Calculated properties

formula	symmetry	system	method	result
Al2Cu	P21/m	(010) surface, 8.4 Å film	BEEF-vdW	WF 4.4 eV
TiCo2Al2	R3m	Au substituting for Co (next to 6 Al and 6 Co), 1 in 14	vdW-DF2	electronic density of states near the Fermi level (within about 0.4 eV) 0.951 states/eV per atom; spin polarization ratio near the Fermi energy -15.83 %; net spin magnetic moment per cell 7.031 Bohr magnetons; maximum atom-resolved spin moment 0.702 Bohr magnetons